Crystal & Symmetry & System & Method & Lattice constant a [Å] & Lattice constant b [Å] & Lattice constant c [Å] & Density [g/cm³] & Mean distance to the nearest neighbour [Å] & Shortest distance from Cd to its first shell of neighbours [Å] \\
\hline
CdSn$_{5}$Se$_{6}$ & Cmm2 & under uniaxial strain of -0.5% in the [010] direction & rVV10 & 7.601 & 22.18 & 4.107 & 5.658 & 2.900 & 2.731 \\